compound & symmetry & functional & remark & energy of formation [eV per atom] \\
\hline
Ga$_{4}$AlN$_{2}$AsP$_{2}$ & Pm & HSE & doubtful: it includes the strain energy of another functional's geometry & -0.3 \\
BaIrSnGe & P4/nmm & DFT-LDA & doubtful: it includes the strain energy of another functional's geometry & -0.5 \\
SbAt$_{3}$ & R-3 & r2SCAN+D3(BJ) & - & -0.5 \\
WNi2Cu & P4/mmm & MS0 & doubtful: it includes the strain energy of another functional's geometry & 0.0 \\
Co$_{5}$Ni$_{4}$Ag$_{3}$ & Cm & MACE-MPA-0 (machine-learned potential) & - & 0.2 \\
YB$_{2}$C & Pbam & PET-OMAD-S (machine-learned potential) & - & -0.6 \\
InPd$_{4}$Bi$_{2}$Sb & Imm2 & r²SCAN & - & -0.4 \\
Fe$_{3}$Pt$_{2}$Ni$_{5}$ & P4/mmm & HSE & doubtful: it includes the strain energy of another functional's geometry & -0.2 \\
W$_{4}$Cr$_{9}$ & R-3m & r2SCAN-L & doubtful: it includes the strain energy of another functional's geometry & 0.1 \\
Pb3Sn3S4TeSe & Cm & PET-OMAD-S (machine-learned potential) & - & -0.5 \\
Hf$_{5}$ScMn$_{2}$Ru$_{4}$ & I4/mmm & GGA-PBEsol & - & -0.6 \\
Y$_{3}$Pd$_{4}$Ga$_{4}$ & Immm & GGA-PBEsol & - & -0.9 \\